DFT results

We ran r2SCAN on a pair of substitutional silicon atoms on the Cu sublattice of cubic Cu (Fm-3m) (supercell of 108 sites, pair distance 2.72 Å, ideal sites 2.53 Å apart, 4 shared host neighbours) (remark: this method missed its lab check on indium's pairs in Cu and Ag) and found that its binding energy (positive if they attract) is -0.221 eV.